compound & system & method & volume per cation site [Å³] & mean polar displacement of the anions from their fluorite sites [Å] \\
\hline
polar orthorhombic (Pca21) HfO2 with Al on 6.25% of the cation sites and W on 3.12% of the cation sites & stress-free, one quasi-random Hf29Al2WO64 cell & r2SCAN+rVV10 & 32.78 & 0.254 \\